compound & symmetry & method & result \\
\hline
V8Co & I4/mmm & MACE-MPA-0 (machine-learned potential) & Hill-averaged shear modulus G$_H$ 53.44 GPa; E$_{VRH}$ 147.1 GPa; elastic stiffness constant C$_{11}$ 287.8 GPa; elastic stiffness constant C$_{12}$ 150.7 GPa; elastic stiffness constant C$_{13}$ 154.7 GPa; elastic stiffness constant C$_{33}$ 285.7 GPa \\
Ti$_3$Nb$_3$Rh$_4$Cu$_4$Al$_2$ & Fmm2, No. 42 & PET-OMAD-S (machine-learned potential) & Hill-averaged shear modulus G$_H$ 47.66 GPa; E$_{VRH}$ 130.2 GPa; maximum zone-centre vibrational frequency of the computational cell 310.1 cm⁻¹; enthalpy of mixing ΔH$_{mix}$ from the Pmm2 end members Ti$_3$Rh$_2$Cu$_2$Al and Nb$_3$Rh$_2$Cu$_2$Al -4.093 meV/atom; VRH Poisson's ratio 0.366; aggregate compressional wave velocity V$_P$ 5.249 km/s \\
Al$_4$S$_4$TeSe & Cm, No. 8 & SevenNet-l3i5+D3(BJ) (machine-learned potential) & Hill-averaged shear modulus G$_H$ 19.62 GPa; E$_{VRH}$ 48.75 GPa; maximum zone-centre vibrational frequency of the computational cell 468.1 cm⁻¹; enthalpy of mixing ΔH$_{mix}$ from the C2/m end members Al$_2$S$_2$Se and Al$_2$S$_2$Te 3.606 meV/atom; VRH Poisson's ratio 0.242 \\
Ca$_2$ZnNSb & P4/mmm, No. 123 & PET-OMAD-S (machine-learned potential) & Hill-averaged shear modulus G$_H$ 54.38 GPa; E$_{VRH}$ 130.2 GPa; elastic stiffness constant C$_{11}$ 138.9 GPa; elastic stiffness constant C$_{12}$ 16.86 GPa; elastic stiffness constant C$_{13}$ 46.14 GPa; elastic stiffness constant C$_{33}$ 156.4 GPa \\